With HSE, we obtain for freestanding 2H-MoS2 monolayer with one S vacancy a stable defect charge q (EF = midgap) of 0.00 e, a maximum stable charge state of 0.00 e and a q_min (stable charge states) of -1 e.